With rev-vdW-DF2, we obtain for an ordered monolayer of the thiol C12H10S (R-SH → RS* + ½ H2, R = biphenyl-4-yl) on bare Cu(111) (5.21 molecules per nm², 2 per cell) (remark: this kind of calculation missed its lab check; without the metal adatoms that real thiolates bind) a monolayer thickness (from the uncoated surface's top atom to the molecules', not counting H) of 10.4 Å.